Calculated properties

r2SCAN predicts that Ba2Rh3IrSn4 [P-4m2] has a main component V_zz of the EFG tensor at Ir of 6.30 ×10²¹ V/m² and an Ir quadrupolar asymmetry parameter η_Q of 0.00. r2SCAN+U predicts that NiSeO2 [P1] has a phonon entropy S_ph(50 K) of 9.6 J/(mol K). r2SCAN predicts that neutral Vac(Ti) in Ti2AlC MAX phase (Ti-rich) (remark: ends as Al on Ti's site beside a vacancy of Al) has a net magnetic moment change Δμ of 0.0 Bohr magnetons. r2SCAN + SOC gives TiFe14Ga [Cmmm, #65] a magnetocrystalline anisotropy K of 0.056 MJ/m³ and an E_MCA of 0.0048 meV per magnetic atom. r2SCAN with HSE06 band edges predicts that antimony-site vanadium in Na2Sb4O7 [C2/c, #15] (site 8f at 0.21 0.43 0.28, in the growth that favours it most) has an energy of defect formation with the Fermi level at the gap centre of 1.62 eV. r2SCAN + SOC gives Ti2CrIr5 [Pbam, #55] a magnetocrystalline anisotropy K of 0.19 MJ/m³, an E_MCA of 0.13 meV per magnetic atom, a magnetocrystalline anisotropy field μ₀H_A of 1.5 T, a magnetic hardness parameter κ of 1.60 and an upper bound on (BH)_max of 18 kJ/m³. HSE06 + SOC gives n-type carriers in rucklidgeite (PbBi2Te4) [R-3m, #166] a S at carrier concentration 1e+19 cm⁻³ and T = 900 K of -3 μV K⁻¹. r2SCAN + SOC gives p-type carriers in Zr2N2Se [P63/mmc, #194] (remark: The undoped crystal's own electrons and holes change the coefficient by 10 μV/K or more up to 10¹⁸ per cm³ at 600 K and up to 10¹⁹ at 900 K, and the second set's often at heavier doping and lower temperature too. Those values hang on the gap, and on giving electrons and holes the same relaxation time. r2SCAN usually makes a gap too narrow. HSE06 gives these bands a gap of 1.13 eV) a S at carrier concentration 1e+18 cm⁻³ and T = 900 K of 79 μV K⁻¹. r2SCAN+U gives Cu2ZnIrO6 [P1] a main component V_zz of the EFG tensor at Ir of -6.63 ×10²¹ V/m² and an Ir quadrupolar asymmetry parameter η_Q of 0.52. r2SCAN gives Ba5Si2Bi [I4/mcm, #140] a closest Si–Si contact distance of 2.55 Å, a nearest-neighbour bond length d(Ba–Si) of 3.39 Å and a nearest-neighbour bond length d(Ba–Bi) of 3.73 Å. r2SCAN gives recoil-free γ-ray resonance absorption by iridium-193 in TiIrIn [C2/m, #12] an electric quadrupole splitting at the iridium nucleus of -4.75 mm/s, a main component V_zz of the EFG tensor at Ir of -30.6 ×10²¹ V/m² and an Ir quadrupolar asymmetry parameter η_Q of 0.18. r2SCAN+rVV10 predicts that Ba6GeP2 [C2/m, #12] has a per-atom electron population of the occupied P(3p) states of 5.0 and a phosphorus 3p band centre (filled states only, valence band top at zero) of -1.66 eV.